Computed values

Zr2MnRu5B2 (P4/mbm), 99Ru Mössbauer spectrum | r2SCAN meta-GGA | mean isomer shift against Ru metal -0.14 mm/s
WRu3 (P-6m2), 99Ru Mössbauer spectrum | r2SCAN meta-GGA | mean isomer shift against Ru metal 0.01 mm/s
Zr4MnRu3 (P4/mmm), 99Ru Mössbauer spectrum | r2SCAN meta-GGA | mean isomer shift against Ru metal -0.02 mm/s
Zr3Ru4Zn (R-3m), 99Ru Mössbauer spectrum | r2SCAN meta-GGA | mean isomer shift against Ru metal -0.21 mm/s
Nb5MnRu10B4 (P4/m), 99Ru Mössbauer spectrum | r2SCAN meta-GGA | mean isomer shift against Ru metal -0.11 mm/s
Ti6MnRu5 (Immm), 99Ru Mössbauer spectrum | r2SCAN meta-GGA | mean isomer shift against Ru metal 0.07 mm/s
Dy5Ru19P12 (P-62m), 99Ru Mössbauer spectrum | r2SCAN meta-GGA | mean isomer shift against Ru metal -0.39 mm/s
La5Ru19P12 (P-62m), 99Ru Mössbauer spectrum | r2SCAN meta-GGA | mean isomer shift against Ru metal -0.42 mm/s